r2SCAN+rVV10 gives monoclinic CaBi<sub>2</sub>O<sub>4</sub> (No. 12) a magnetic moment of 0.00 μB/atom.
When NaTaO3 (Pnma) is measured, the density is 7.127 g/cm³ (single crystal). r2SCAN meta-GGA gives rhombohedral NaTaO<sub>3</sub> (No. 167) a density of 7.08 g/cm³ and a cohesive energy of 6.41 eV/atom.
GGA-PBEsol predicts that the (001) surface of CsRh4Ge3 (P4/mmm) has a surface energy of 0.32 J/m2.
r2SCAN meta-GGA predicts that orthorhombic Nb<sub>2</sub>B<sub>2</sub>As (No. 59) has a density of 6.97 g/cm³, a cohesive energy of 6.26 eV/atom and a states at Fermi level of 0.423 per eV per atom.
DD-r2SCANH with spin-orbit coupling gives cubic Hg<sub>3</sub>BeTe<sub>4</sub> (No. 215) an excess of the least direct gap over the band gap by DD-r2SCANH of 0.00 eV.
r2SCAN+rVV10 predicts that a neutral silver-site vacancy in orthorhombic BaAgInSe<sub>3</sub> (No. 63) (silver-rich environment) has a formation energy of 0.44 eV.
r2SCAN+U+rVV10 predicts that the (10-1) face of triclinic CuV<sub>2</sub>O<sub>6</sub> has a surface energy of 1.14 J/m2.
r2SCAN meta-GGA gives the (001) surface of Ti4Al2Bi (P4/nmm) a surface energy of 0.60 J/m2.
r2SCAN meta-GGA predicts that Li5AlSiSe2 (P-3m1) has a shear modulus of 35 GPa and a Young's modulus of 82 GPa.
r2SCAN meta-GGA predicts that rhombohedral LiCa<sub>3</sub>AlAs<sub>2</sub>S<sub>2</sub> (No. 160) has an electronic permittivity by r2SCAN of 6.39.
HSE06 hybrid DFT predicts that monoclinic Bi<sub>2</sub>Sb<sub>3</sub>As<sub>3</sub>O<sub>12</sub> (No. 7) has a calculated least direct gap of 4.20 eV.
r2SCAN meta-GGA gives Ba3SrO4 (R-3m) a volume of 20.2 Å³/atom.
HSE06 hybrid DFT predicts that Ru11ReO47Br (P1) has a calculated band gap of 3.02 eV.
the study of a defect (r2SCAN, along one configuration coordinate) gives a nitrogen-on-oxygen antisite defect in triclinic Hf<sub>3</sub>Zr<sub>3</sub>Ta<sub>2</sub>O<sub>6</sub>N<sub>2</sub>S<sub>8</sub> (No. 1) a width of the defect's emission band at half its height, at 300 K of 0.39 eV and a defect's Huang-Rhys factor of 12.2.
r2SCAN meta-GGA predicts that Na2HgF4 (Fd-3m) has an electronic permittivity by r2SCAN of 2.24.
r2SCAN+rVV10 gives rhombohedral Sn<sub>3</sub>Te<sub>4</sub> (No. 166) a density of 6.47 g/cm³, an energy above competing phases of -1 meV/atom, a cohesive energy of 3.17 eV/atom and a states at Fermi level of 0.48 per eV per atom.
r2SCAN meta-GGA predicts that the (110) surface of Gd3SiON3H2 (Cmc21) has an ionization potential of 4.08 eV.
the study of a defect (r2SCAN, against HSE06's band edges) predicts that a hydrogen interstitial defect in cubic InAl<sub>3</sub>Sb<sub>4</sub> (No. 215) has a defect's formation energy in mid-gap, under the growth that favours it of 1.79 eV.
r2SCAN meta-GGA predicts that the (311) face of cubic ScCo<sub>2</sub>Al (No. 225) has a surface energy of 2.12 J/m2.
derived from HSE06, and from a hydrogen-like model (on r2SCAN+rVV10's band mass), and from the study of a defect (r2SCAN+rVV10, against HSE06's band edges) gives carbon-site nitrogen in monoclinic Ba<sub>2</sub>C<sub>3</sub> (No. 12) a formation energy of the ionised donor at the conduction-band bottom of 0.18 eV.
r2SCAN meta-GGA gives orthorhombic ThCoGe<sub>2</sub> (No. 63) a shear modulus of 61 GPa and a Young's modulus of 158 GPa.
r2SCAN+rVV10 gives monoclinic Co<sub>2</sub>ZnGa<sub>4</sub>Ge (No. 3) a shear modulus of 72 GPa and a Young's modulus of 180 GPa.
HSE06 hybrid DFT predicts that orthorhombic Ca<sub>2</sub>Ge has a calculated band gap of 0.74 eV.
r2SCAN+rVV10 predicts that CuAlF6 (P21/c) has a volume of 10.5 Å³/atom.
Experimentally, GaS (P63/mmc) has a bulk modulus of 37 GPa. r2SCAN meta-GGA predicts that β-GaS has a bulk modulus of 25 GPa.
HSEsol predicts that KMg16Zn15Te31I (Cm) has a formation energy of -0.79 eV/atom.
r2SCAN meta-GGA gives rhombohedral Ag<sub>21</sub>Cd<sub>3</sub>Si<sub>7</sub>BO<sub>32</sub> (No. 146) a formation energy of -1.26 eV/atom.
r2SCAN+rVV10 gives monoclinic Ni<sub>4</sub>Ge<sub>3</sub>Si (No. 11) a formation energy of -0.33 eV/atom.
the study of a defect (r2SCAN, against HSE06's band edges) gives germanium-site chromium in triclinic Sr<sub>3</sub>Ge<sub>7</sub>Si<sub>5</sub>O<sub>27</sub> (No. 1) a defect's formation energy in mid-gap, under the growth that favours it of 0.44 eV.
r2SCAN+rVV10 predicts that hexagonal W<sub>2</sub>N<sub>3</sub> has a magnetic moment of 0.00 μB/atom.
an optimally tuned hybrid (PBE-based, with a spin-orbit correction) gives half-Heusler TaIrSn a calculated excess of the least direct gap over the band gap, by the optimally tuned hybrid of 0.73 eV.
r2SCAN meta-GGA predicts that orthorhombic Zr<sub>4</sub>V<sub>4</sub>Ge<sub>3</sub>Si (No. 63) has a density of 6.65 g/cm³, an energy above competing phases of 3 meV/atom, a cohesive energy of 5.58 eV/atom and a states at Fermi level of 0.36 per eV per atom.